{"compound": "polar orthorhombic (Pca2_1) Hf0.5Zr0.5O2, La on 3.12% of cation sites, Al on 3.12% of cation sites, compensating O vacancies on 1.56% of O sites", "system": "fully relaxed at zero stress, one Hf15Zr15LaAlO63 special quasirandom structure, uniform switching path that exchanges the polar and spacer layers", "method": "PBEsol", "remark": "not checked against measurements; the band's highest image may be no saddle; another path to the same state is lower", "activation barrier for ferroelectric switching [meV per formula unit]": 83.1}
{"compound": "amorphous InGaZnO4", "system": "O atom (bonded to 3 In and 1 Ga; 2.72 Å from the defect) at interstitial H (charge -1; as a hydroxyl; nearest metals Zn at 2.5 Å, Ga at 2.6 Å, Ga at 2.6 Å, Zn at 2.7 Å and In at 3.0 Å)", "method": "HSE06 on r2SCAN geometries", "remark": "such values missed their lab check; a learned potential made the glass; it may ionize in a larger cell; metals trap two of the electrons, and in HSE06 such forms are almost never as stable as charge +1; includes a lasting rearrangement of the glass", "C_Q(¹⁷O) [MHz]": 1.66}
{"compound": "GaSb", "space_group": "F-43m", "system": "C on Sb's site at the coherent twin boundary on (111), a rotation twin, charge -1", "method": "HSE06 on r2SCAN geometries", "remark": "not checked against measurements", "dopant segregation energy at the site closest to the fault plane, taken from the side of the polar fault with the lower dopant energy, negative values meaning segregation is favored [eV]": 0.049, "dopant segregation energy at the most favorable site near the fault, taken from the side of the polar fault with the lower dopant energy, negative values meaning segregation is favored [eV]": 0.004}
{"compound": "initially unpassivated platinum (110) surface with chlorine adsorbed to an areal density of 6.9 atoms/nm²", "system": "reaction HCl(g) → Cl(surface) + 1/2 H2(g), in-plane supercell area: 0.87 nm2", "method": "RPBE//r2SCAN+rVV10", "remark": "r2SCAN+rVV10 missed its lab check; its electronic state is in doubt; r2SCAN+rVV10's magnetism here may be an artefact", "average reaction energy from zero to this coverage [eV]": -0.40}
{"compound": "aqueous Si-H bond oxidation with AcOOH as the oxidant in the Si(SiH3)(SnH3)(OH)-H cluster used to model SiGeSn", "system": "3 extra explicit H2O, [etchant] = 1 M, multistep oxidation pathway", "method": "ωB97M-V/SMD//B3LYP-D4", "remark": "this method missed its lab check", "activation free energy at 25 °C (largest rise from the reactants or any earlier minimum) [kJ mol⁻¹]": 115.4, "log10(k_Eyring/s⁻¹) per bond at 25 °C with 1 mol/L etchant": -7.4, "dilute-limit log k at 25 °C (k = second-order Eyring rate constant per bond in M⁻¹ s⁻¹)": -7.4}
{"compound": "thermal ALD-Ir on Ir(211) (precursor: Ir(MeCp)(chd), reactant: H2)", "system": "doses: 10 Pa for 2 s then 100 Pa for 10 s, with 5 s purges, chd: 1,3-cyclohexadiene", "method": "a mean-field microkinetic model on RPBE//rev-vdW-DF2 (worse than guessing on published processes)", "remark": "this model missed its lab check; every site acts as a step edge in the model; the precursor already loosens a ligand as it lands; the model has no sink for the precursor's carbon, so any that stays limits growth", "minimum temperature of the ALD window, scanned from 50 to 400 °C [°C]": 125}
{"compound": "the reactant complex of the gas-phase abstraction MoO2F2 + H → MoO2F + HF", "system": "doublet", "method": "r2SCAN-D4//ωB97X-D3(BJ)", "remark": "not checked against measurements", "H(298 K) − ΣH(free reactants, 298 K) [kJ mol⁻¹]": -1.4}
{"compound": "amorphous In-Zn oxide (In:Zn = 1:1)", "system": "O atom (bonded to 2 In and 2 Zn; 3.12 Å from the defect) at an O vacancy holding one H (charge +1; as H on metal; the missing O was bonded to 2 In and 1 Zn; nearest metals In at 2.0 Å, Zn at 2.1 Å, In at 2.2 Å, In at 3.1 Å and Zn at 3.7 Å)", "method": "HSE06 on r2SCAN geometries", "remark": "such values missed their lab check; a learned potential made the glass", "C_Q(¹⁷O) [MHz]": 1.22}